First-principles data

We ran DFT-r2SCAN on Li replacing Nb (Li<sub>Nb</sub>) in NbS (P3m1) (sublattice concentration 1/18) and found that its density of electronic states g(E) within roughly 0.4 eV on either side of the Fermi level is 0.541 states/eV per atom. When the (11-20) surface of Co2Pd3Ni (P3m1) (3.9 Å film) is calculated with DFT-HSE06, the density of electronic states g(E) within roughly 0.2 eV on either side of the Fermi level is 0.237 states/eV per atom, the spin polarization around the Fermi energy is 10.67 % and the maximum local spin moment is 2.320 μB.